First-principles data

Q: What does PET-OMat-S (machine-learned potential) give for ordered Ta₀.₅Nb₀.₅P (P6̄m2, hexagonal) (at p = 3 GPa)?
A: The atomic volume is 16.0 Å3/atom.